First-principles data

formula; case; theory; remark; pre-modification mean ICOHP of the back bonds to Ga that survive, at surface O that becomes bonded to 1 added H [eV]; avg. ICOHP (O–Ga back bonds, intact), after modification, surface O bound to 1 added H [eV]
rearranged, otherwise clean β-Ga₂O₃(010) slab with HCl adsorbed at an areal density of 5.1 nm⁻²; cell area 1.37 nm²; r2SCAN+rVV10; "a rebuilt layer, which a real surface needn't reach; from a provisional projection"; -5.88; -5.49